heavily Sn-doped 4H-SiC (P6_3mc) with 2.78% substitution on the C sublattice (1.3×10²¹ cm⁻³), periodic array of neutral dopants, site beside 4 Si (hexagonal), at the undoped r2SCAN lattice, site symmetry 3m, no spin-orbit coupling by HSE06 on r2SCAN geometries (remark: not checked against measurements; another form is close in energy, and other methods may prefer it; the valence band edge is ill-defined) => calculated mean energy of the third-lowest impurity band in the gap (above the valence band edge) 1.19 eV, calculated bottom of the third-lowest impurity band in the gap (above the valence band edge) 0.820 eV, calculated top of the third-lowest impurity band in the gap (above the valence band edge) 1.41 eV, filling of the third-lowest impurity band in the gap 100 %, share on Sn of the third-lowest impurity band in the gap 34 %, share on Sn's neighbors of the third-lowest impurity band in the gap 21 %